Calculated properties

- monoclinic LaYO$_3$ in P2/m: PBE0 computed widest gap near the Fermi level 5.952 eV, computed gap between filled and empty levels 5.952 eV
- BiSbTe3, In substituting for Bi in a sheet, 1 in 4: PBE+D3 (remark: doubtful: it includes the strain energy of another functional's geometry) substitution energy -0.11 eV
- GaAs, (110)-oriented film, about 10 Å thick: HSE06@PBE computed smallest direct gap 1.768 eV
- open-framework Si (Si24) in Cmcm, neutral Si vacancy (site 1 of 3), 36-atom cell, from the pure elements: PET-OMat-S (machine-learned potential) defect formation energy 3.31 eV
- Sb2STe2 in R3m, sheet, 2 layers: PBE0@PBE (remark: doubtful) ionization energy 6.07 eV
- rhombohedral HfZrV$_2$H$_8$ in R$\bar{3}$m: PBE energy of formation -0.31 eV/atom
- rhombohedral OsSi in R3, Ir incorporated on the Os sublattice (site 2 of 2), under +1% of biaxial strain in the (111) plane, 12.5% Ir: PBE (remark: doubtful: the moment doesn't fit the electron count, so bands are partly filled on this k-mesh) net spin moment of the cell 0.740 μB, largest spin moment on one atom 0.119 μB
- B1 GeC, (001) facet, 15.2 Å film: PBEsol computed band gap 0.00 eV
- rhombohedral In$_4$NPAs$_2$ in R3m, neutral As vacancy (site 1 of 2), 32-atom cell: LDA density of states within about 0.4 eV of the Fermi level 0.154 states/eV per atom
- CeCu2Ge2 in I4/mmm, Si_{Ge}, 1 of 10 replaced: PBE substitution energy -0.18 eV
- Sr3ZrHfSnO9 in Amm2, No. 38: PBEsol mean electron mass 0.43 m_e
- scotlandite (PbSO$_3$), (010) facet, 10.6 Å film: PBEsol computed band gap 3.09 eV